- pseudomorphic Rh film on Ni(111), 1 monolayer: r²SCAN+rVV10 work function 5.34 eV, d_min(first layer–Ni_sub) 2.55 angstrom, q_Bader per atom (first layer) -0.11 e, absolute Hirshfeld spin moment per atom of the top layer 0.63 μB, top-layer d-band centroid relative to the Fermi energy -2.35 eV
- m-ZrO2(-111), clean before modification, with 1.5 O nm⁻² converted to 2 Br each, surface unit cell of 1.33 nm²: r²SCAN+rVV10 (remark: from a provisional projection) ⟨ICOHP⟩ of intact Zr–O back bonds, before modification, surface Zr sites taking up 1 added Br -3.97 eV, mean ICOHP of the intact Zr–O back bonds after modification, for surface Zr bonded to 1 added Br -4.04 eV
- aqueous wet-etch step in which water breaks the Si-Br bond of the post-halogen-etch silicon model cluster SiH2(SiH3)-Br, associative pathway in pure water, 3 extra explicit H2O: ωB97M-V/C-PCM//B3LYP-D4 (remark: this method missed its lab check; in ωB97M-V/SMD it lies below a neighboring minimum, so is no barrier from that side) Gibbs free energy of TS2 (Si–Br bond cleavage with H transfer) relative to the separated reactants at 25 °C 7.6 kJ mol⁻¹
- reaction Ti(C2H5)I3* + H* → TiI3* + C2H6* on Al-terminated Al3Ti(110): rev-vdW-DF2 (remark: this method puts whole depositions too far uphill) reaction energy with each species adsorbed separately -0.47 eV